Calculated properties

| Formula | Space group | Case | Method | Remark | Result | measured |
|---|---|---|---|---|---|---|
| ZnPbCl6 | R-3 | - | r2SCAN+D3(BJ) | doubtful | hole conductivity effective mass (directional harmonic mean) 1.046 mₑ | - |
| BaCsI₃ | Pm-3m, no. 221 | - | PBE+D3 | doubtful | hole conductivity effective mass (directional harmonic mean) 1.531 mₑ | - |
| ordered SrZr₀.₅Ti₀.₅O₃ | Amm2, no. 38 | at a pressure of 4 GPa | LDA+U | doubtful | hole conductivity effective mass (directional harmonic mean) 1.332 mₑ | - |
| rock-salt AgBr | Fm-3m, no. 225 | -0.5% isotropic strain within the (111) plane | GFN1-xTB (tight binding) | doubtful | hole conductivity effective mass (directional harmonic mean) 0.689 mₑ | unstrained AgBr (Fm-3m): hole mass 0.79 m_e (single crystal, polaron mass; one of two values from band anisotropy, cyclotron resonance) |
| β-Y2Si2O7 | C2/m | - | r2SCAN | doubtful | hole conductivity effective mass (directional harmonic mean) 2.495 mₑ | - |
| CdSrLi₂Sb₂ | Pmc2₁, no. 26 | - | PBEsol | - | hole conductivity effective mass (directional harmonic mean) 0.236 mₑ; Hill shear modulus 13.48 GPa; VRH Young's modulus 35.32 GPa; VRH Poisson's ratio 0.310; longitudinal wave speed cL in a polycrystal 3.125 km s⁻¹ | - |
| Al₂ScInS₆ | Cm, no. 8 | - | r2SCAN | - | hole conductivity effective mass (directional harmonic mean) 2.124 mₑ | - |
| InSc₃YN₅ | Cm, no. 8 | -1% isotropic strain within the (010) plane | PBEsol | - | hole conductivity effective mass (directional harmonic mean) 0.567 mₑ; energy difference ΔE with respect to the unstrained lattice 3.429 meV/atom; average in-plane stress (tensile positive) -4.386 GPa | - |
| tetragonal PbTiO3 | P4mm | +2% biaxial strain in the (110) plane, other dimensions held | PBEsol | - | hole conductivity effective mass (directional harmonic mean) 0.525 mₑ; energy difference ΔE with respect to the unstrained lattice 6.628 meV/atom; average in-plane stress (tensile positive) 4.051 GPa | - |
| rorisite (CaFCl) | - | +3.6% isotropic strain within the (100) plane | revPBE | doubtful | hole conductivity effective mass (directional harmonic mean) 6.245 mₑ | - |
| Sn2SSe3 | P-3m1 | at 1 GPa | r2SCAN+D3(BJ) | doubtful | hole conductivity effective mass (directional harmonic mean) 0.908 mₑ | - |
| ordered Sc₀.₆₂₅Al₀.₁₂₅In₀.₂₅N | P2, no. 3 | -0.75% isotropic strain within the (001) plane | mBJ | - | hole conductivity effective mass (directional harmonic mean) 0.894 mₑ | - |
| half-Heusler CoZrSb | F-43m, no. 216 | keeping the ZrCoBi lattice | PBE | - | hole conductivity effective mass (directional harmonic mean) 1.307 mₑ; largest local magnetic moment (spin contribution) 0.000 μB | - |
| Ge₁₁Si | Cm, no. 8 | - | mBJ | - | hole conductivity effective mass (directional harmonic mean) 0.126 mₑ | - |
| monoclinic In₂Ge₂O₇ | - | - | PBEsol | - | hole conductivity effective mass (directional harmonic mean) 1.202 mₑ | - |
| Ti₅SiN₈ | F-43m, no. 216 | +2% isotropic strain within the (001) plane | PBEsol | doubtful: the gap is so narrow that the bands may be inverted | hole conductivity effective mass (directional harmonic mean) 0.534 mₑ | - |
| ZnLiP | F-43m, no. 216 | +2.25% strain along [110], no Poisson relaxation | SCAN | - | hole conductivity effective mass (directional harmonic mean) 0.243 mₑ; energy difference ΔE with respect to the unstrained lattice 3.426 meV/atom; σ_uniaxial (tensile > 0) 3.117 GPa | - |
| ZrSiO₄ | Imm2, no. 44 | - | PBE | doubtful | hole conductivity effective mass (directional harmonic mean) 2.857 mₑ | - |
| AlScSb₂ | P3m1, no. 156 | - | PBE | doubtful | hole conductivity effective mass (directional harmonic mean) 0.379 mₑ | - |
| InBi₂SbS₆ | R3m, no. 160 | - | PBE+D3(BJ) | - | hole conductivity effective mass (directional harmonic mean) 0.634 mₑ | - |
| GaTlZnO₄ | R3m, no. 160 | -1% uniaxial deformation along [11-20] | PBE | doubtful | hole conductivity effective mass (directional harmonic mean) 0.535 mₑ | - |
| TaNaSO₂ | P4/mmm, no. 123 | +2% biaxial strain in (110), no Poisson relaxation | r2SCAN | doubtful | hole conductivity effective mass (directional harmonic mean) 0.582 mₑ | - |
| Au₃RbS₂ | C2/m, no. 12 | - | PBE | doubtful | hole conductivity effective mass (directional harmonic mean) 1.522 mₑ | - |
| CdPb₃Se₄ | C2/m, no. 12 | - | r2SCAN | - | hole conductivity effective mass (directional harmonic mean) 0.253 mₑ | - |